Calculated properties

When the reaction O-H* + Hf(NEtMe)4 → O-Hf(NEtMe)3* + HNEtMe (Hf(NEtMe)4 = tetrakis(ethylmethylamido)hafnium) at a full inhibitor layer of butylphosphonic acid (bound by BuPO3H2 + OH* → PC4H10O3* + H2O; 3.4 per nm²), less one molecule per cell, on amorphous SiO2 with 4.1 OH per nm² (1.45 nm² cell) is calculated with rev-vdW-DF2//r²SCAN+rVV10 (remark: not checked against measurements; an unconfirmed saddle; one patch of a glass that a learned potential made; the slab has a lower form), the transition-state energy (relative to the separated reactants) is -0.49 eV and the activation barrier (from the adsorbed state) is 0.90 eV. We ran ωB97M-V//r²SCAN+rVV10 on the reaction [CHO2]* + Hf(NMe2)4 → NMe2* + [CHO2]Hf(NMe2)3 (Hf(NMe2)4 = tetrakis(dimethylamido)hafnium) at a full inhibitor layer of HCOOH (bound by HCOOH + NH2* → CHO2* + NH3; 4.3 per nm²) on non-crystalline Si3N4 with 4.3 surface NH2 and 4.3 surface NH per square nanometer (simulation cell cross-section 1.16 nm²) (remark: not checked against measurements; an unconfirmed saddle; its edge-sharing tetrahedra may be unusually reactive; one patch of a glass that a learned potential made; other bonds change too; the slab has a lower form) and found that its transition-state energy (relative to the separated reactants) is -0.38 eV and its activation barrier (from the adsorbed state) is 0.73 eV.